cubic cadmium peroxide in Pa-3 by r²SCAN+rVV10 → shear modulus 39 GPa, Young's modulus 107 GPa
LaIrSe<sub>3</sub> in Pnma by r2SCAN → shear modulus 40 GPa, Young's modulus 103 GPa